DFT results

Task: estimate the LDA result for substitutionally doped TiO2 (α-PbO2 prototype, 8 formula units) with Al occupying 1 of the Ti sites and Cl occupying 1 of the O sites (lowest in energy of the arrangements tried, cell shape and volume relaxed) (remark: the same calculation in r2SCAN+rVV10 missed its lab check; these methods wrongly put other TiO2 phases below rutile; the α-PbO2-type cell's phonons weren't tested).
Answer: relative energy (rutile = 0) -12.7 meV per formula unit

Task: estimate the LDA result for an anatase cell of 8 TiO2 units in which vanadium replaces 1 of the titanium atoms and nitrogen replaces 1 of the oxygen atoms (lowest in energy of the arrangements tried, cell shape and volume relaxed) (remark: the same calculation in r2SCAN+rVV10 missed its lab check; these methods wrongly put other TiO2 phases below rutile).
Answer: relative energy (rutile = 0) -25.7 meV per formula unit

Q: What does PBEsol give for anatase TiO2 with 4 interstitial H and 1 Ti vacancy in 8 formula units (lowest in energy of the arrangements tried, cell shape and volume relaxed) (remark: the same calculation in r2SCAN+rVV10 missed its lab check; these methods wrongly put other TiO2 phases below rutile)?
A: The relative energy (rutile = 0) is -32.1 meV per formula unit.

Q: What does PBEsol give for an α-PbO2-type (TiO2)_8 cell with 2 Ti → Hf (single quasi-random supercell, zero stress) (remark: the same calculation in r2SCAN+rVV10 missed its lab check; these methods wrongly put other TiO2 phases below rutile; the α-PbO2-type cell's phonons weren't tested)?
A: The relative energy (rutile = 0) is -46.2 meV per formula unit.